DFT results

According to r2SCAN, LiBa$_2$Sr$_2$B$_3$N$_6$ [Fmmm] (remark: doubtful: the cell and its end members may not have kept one structure) has an enthalpy of mixing ΔH$_{mix}$ from the Im$\bar{3}$m end members LiSr$_4$B$_3$N$_6$ and LiBa$_4$B$_3$N$_6$ of -1.122 meV atom⁻¹.